* ZrGa$_{3}$ intermetallic (I4/mmm, no. 139), (100)-oriented surface, 7.8 Å film: r2SCAN meta-GGA (remark: doubtful: it includes the strain energy of another functional's geometry) E$_{surf}$ 1.63 J m-2
* CdSnO3 (C2/m), (001) surface, 21.1 Å film: DFT (PBE) (remark: doubtful: it includes the strain energy of another functional's geometry) E$_{surf}$ 0.79 J m-2
* LiLaVO4 (P4/nmm), (100) surface, 3.8 Å film: r2SCAN meta-GGA (remark: doubtful: it includes the strain energy of another functional's geometry) E$_{surf}$ 0.85 J m-2
* ScZrGa2 (Pmmm), (110) surface, 7.2 Å film: DFT (PBEsol) E$_{surf}$ 1.43 J m-2
* CSi$_{3}$ (Fmm2, no. 42), (100)-oriented surface, 5.1 Å film: DFT (PBE) E$_{surf}$ 1.37 J m-2
* YScO$_{3}$ (yttrium scandium oxide) (P2$_{1}$/m, no. 11), (010)-oriented surface, 3.7 Å film: WC E$_{surf}$ 1.17 J m-2
* hexagonal CdTe, (10$\bar{1}$0)-oriented surface, 4.0 Å film: PW91 (remark: doubtful: it includes the strain energy of another functional's geometry) E$_{surf}$ 0.22 J m-2
* hexagonal close-packed Lu, (0001)-oriented surface, 5.5 Å film: WC (remark: doubtful: it includes the strain energy of another functional's geometry) E$_{surf}$ 1.19 J m-2
* InScZnO$_{4}$ (indium scandium zinc oxide) (R3m, no. 160), (11$\bar{2}$0)-oriented surface, 6.8 Å film: DFT (PBE) (remark: doubtful: it includes the strain energy of another functional's geometry) E$_{surf}$ 1.10 J m-2
* δ-TiN, (001)-oriented surface, 4.2 Å film: DFT (PBEsol) E$_{surf}$ 1.57 J m-2
* RuC$_{2}$ (ruthenium carbide) (Pmmn, no. 59), (100)-oriented surface, 6.4 Å film: optB88-vdW (remark: doubtful: it includes the strain energy of another functional's geometry) E$_{surf}$ 3.39 J m-2
* CdAs2O6 (P-31m), (11-20) surface, 4.9 Å film: DFT (PBEsol) E$_{surf}$ 0.84 J m-2
* CaMn$_{2}$PAs (P3m1, no. 156), (11$\bar{2}$0)-oriented surface, 3.7 Å film: DFT-LDA E$_{surf}$ 1.43 J m-2
* HfTiO$_{4}$ (hafnium titanium oxide) (I$\bar{4}$m2, no. 119), (100)-oriented surface, 7.8 Å film: PBE+U E$_{surf}$ 0.79 J m-2
* PtNi2 (P2/m), (001) surface, 12.5 Å film: PET-OMat-S (machine-learned potential) E$_{surf}$ 1.53 J m-2
* white tin (Sn), (100)-oriented surface, 14.8 Å film: revPBE (remark: doubtful: it includes the strain energy of another functional's geometry) E$_{surf}$ 0.33 J m-2 [measured: Sn (I41/amd): mean surface energy = 0.68 J/m² (polycrystal)]
* Re$_{2}$B (rhenium boride) (I4/mcm, no. 140), (101)-oriented surface, 5.2 Å film: DFT-LDA E$_{surf}$ 3.68 J m-2
* MgAg$_{2}$ intermetallic (Immm, no. 71), (001)-oriented surface, 4.4 Å film: PET-OMAD-S (machine-learned potential) E$_{surf}$ 1.27 J m-2
* cubic GaAs, (110)-oriented surface, 4.0 Å film: MACE-MPA-0 (machine-learned potential) E$_{surf}$ 0.53 J m-2 [measured: surface energy = 0.87 J/m² ((110) face, fracture energy, fracture experiments)]
* HfSnO$_{4}$ (hafnium tin oxide) (P2$_{1}$/c, no. 14), (010)-oriented surface, 4.8 Å film: DFT (PBE) (remark: doubtful: it includes the strain energy of another functional's geometry) E$_{surf}$ 1.18 J m-2
* Hf$_{2}$NiCu intermetallic (Amm2, no. 38), (010)-oriented surface, 6.4 Å film: DFT (PBEsol) E$_{surf}$ 2.07 J m-2
* HfZrO$_{4}$ (hafnium zirconium oxide) (P2$_{1}$/m, no. 11), (010)-oriented surface, 3.6 Å film: DFT-LDA (remark: doubtful: it includes the strain energy of another functional's geometry) E$_{surf}$ 1.27 J m-2
* Sr$_{2}$FeO$_{3}$Cl (P4/nmm, no. 129), (100)-oriented surface, 7.7 Å film: DFT (PBEsol) (remark: not the ground state) E$_{surf}$ 0.76 J m-2
* Cd3In (Immm), (010) surface, 11.1 Å film: PET-OMAD-S (machine-learned potential) E$_{surf}$ 0.36 J m-2
* wurtzite AlN (P63mc), (10-10) surface, 13.5 Å film: SevenNet-0 (machine-learned potential) E$_{surf}$ 2.08 J m-2
* In$_{4}$AlAs$_{5}$ (indium aluminum arsenide) (Cm, no. 8), (010)-oriented surface, 4.3 Å film: r2SCAN meta-GGA (remark: doubtful: it includes the strain energy of another functional's geometry) E$_{surf}$ 0.50 J m-2
* rock-salt InP (Fm$\bar{3}$m, no. 225), (001)-oriented surface, 8.3 Å film: DFT-LDA (remark: doubtful: it includes the strain energy of another functional's geometry) E$_{surf}$ 0.63 J m-2 [measured: InP (F-43m): surface energy = 0.86 J/m² ((110) face, fracture surface energy)]
* HfGeTe$_{4}$ (Cmc2$_{1}$, no. 36), (110)-oriented surface, 3.8 Å film: DFT-LDA (remark: doubtful: it includes the strain energy of another functional's geometry) E$_{surf}$ 0.54 J m-2
* hcp Cu, (10$\bar{1}$1)-oriented surface, 3.9 Å film: PBEsol+D3(BJ) (remark: doubtful: it includes the strain energy of another functional's geometry) E$_{surf}$ 2.46 J m-2 [measured: Cu (Fm-3m): mean surface energy = 1.78 J/m²]
* HfMoN$_{2}$O$_{2}$ (C2/m, no. 12), (110)-oriented surface, 7.5 Å film: r2SCAN meta-GGA (remark: doubtful: the cells may differ in a second way, such as a distortion that only some of them made, so their differences needn't come from the stated change) E$_{surf}$ 0.45 J m-2
* NaBiF4 (sodium bismuth fluoride) (R-3m), (11-20) face, 4.0 Å thin film: PET-OMAD-S (machine-learned potential) E$_{surf}$ 0.25 J m-2
* MgZn4S5 (R3m), (11-20) surface, 5.8 Å film: PET-OMat-S (machine-learned potential) E$_{surf}$ 0.45 J m-2